U2CaBa3S9 [#164] | HSE06 hybrid DFT | calculated minimum direct band gap: 2.13 eV
V2PbCl6 [#162] | HSE06 hybrid DFT | calculated minimum direct band gap: 3.44 eV | calculated Eg (with SOC): 2.71 eV
C12H20N2O2 [#15] | r²SCAN+rVV10 | calculated minimum direct band gap: 3.18 eV
CaPdP2O7 [Imma] | HSE06 hybrid DFT | calculated minimum direct band gap: 2.39 eV | calculated Eg (with SOC): 2.37 eV
KNa2HfF8 [P2/m] | r2SCAN meta-GGA | calculated minimum direct band gap: 2.42 eV | calculated Eg (with SOC): 2.41 eV
NpDy2K2Se6 [#12] | r²SCAN+rVV10 (remark: 4f levels left out) | calculated minimum direct band gap: 1.46 eV
IrNiYb2O6 [#12] | HSE06 hybrid DFT | calculated minimum direct band gap: 0.74 eV
C8H12O4 [P-1] | HSE06 hybrid DFT | calculated minimum direct band gap: 5.05 eV | calculated Eg (with SOC): 5.00 eV
Na9U3Si4O20F2 [P2/m] | HSE06 hybrid DFT | calculated minimum direct band gap: 2.01 eV
C4H7CdIN2OS2 [#14] | r²SCAN+rVV10 | calculated minimum direct band gap: 3.70 eV | calculated Eg (with SOC): 3.60 eV
AlKH4P4O14 [#2] | HSE06 hybrid DFT | calculated minimum direct band gap: 7.93 eV | calculated Eg (with SOC): 7.82 eV
TbSm2K3Se6 [#12] | HSE06 hybrid DFT (remark: 4f levels left out) | calculated minimum direct band gap: 3.14 eV
MnNiF6 [#148] | GW (G0W0 from r²SCAN) | calculated minimum direct band gap: 4.26 eV | calculated Eg (with SOC): 3.82 eV | separation of the spin-resolved valence band edges Ev↑ and Ev↓: 0.82 eV | abs(E_CBM↑ − E_CBM↓): 0.41 eV | Z(VBM): 0.63 | quasi-particle pole strength at the conduction band bottom: 0.68
AgBi5Nb4O18 [Cm] | HSE06 hybrid DFT | calculated minimum direct band gap: 3.83 eV | calculated Eg (with SOC): 3.33 eV | calculated Eg^dir (with SOC): 3.53 eV
SrCaHgPb [F-43m] | HSE06 hybrid DFT | calculated minimum direct band gap: 0.36 eV | calculated Eg (with SOC): 0.00 eV
Mg2OsH6 [Fm-3m] | HSE06 hybrid DFT | calculated minimum direct band gap: 4.66 eV | calculated Eg (with SOC): 4.48 eV | calculated Eg^dir (with SOC): 4.48 eV
Rb3OCl [#62] | HSE06 hybrid DFT | calculated minimum direct band gap: 2.80 eV | calculated Eg (with SOC): 2.65 eV
erbium pyrogermanate (Er2Ge2O7) | r2SCAN meta-GGA (remark: 4f levels left out) | calculated minimum direct band gap: 4.64 eV
AmCuCl6 [#12] | HSE06 hybrid DFT | calculated minimum direct band gap: 1.53 eV
MgRa2B6O12 [#148] | HSE06 hybrid DFT | calculated minimum direct band gap: 7.10 eV | calculated Eg (with SOC): 6.80 eV | calculated Eg^dir (with SOC): 7.08 eV
SnCu2Cl6 [#148] | HSE06 hybrid DFT | calculated minimum direct band gap: 2.06 eV | calculated Eg (with SOC): 2.00 eV | calculated Eg^dir (with SOC): 2.00 eV
ZrBaGe3O9 [#188] | HSE06 hybrid DFT | calculated minimum direct band gap: 5.72 eV | calculated Eg (with SOC): 5.61 eV
CdYRbCl6 [#163] | HSE06 hybrid DFT | calculated minimum direct band gap: 5.72 eV | calculated Eg (with SOC): 5.70 eV
tellurium disulfide [#166] | HSE06 hybrid DFT | calculated minimum direct band gap: 0.89 eV | calculated Eg (with SOC): 0.67 eV | calculated Eg^dir (with SOC): 0.78 eV